DFT results

r2SCAN+rVV10 gives a neutral As-site vacancy (VAs) in Al$_{6}$AsP$_{4}$Sb [Pm] (48-atom supercell) a calculated widest gap near the Fermi level of 0.227 eV and a calculated gap between filled and empty levels of 0.227 eV.